With the learned potential PET-MAD, at its own relaxed structure and not DFT's, we obtain for CaPtSb in P2$_1$3 a MLIP equilibrium volume V$_0$ of 25.72 Å³ per atom, a formation energy (MLIP relaxation, no DFT) of -0.984 eV atom⁻¹ and a MLIP hull distance at the MLIP-optimized geometry of 101 meV per atom.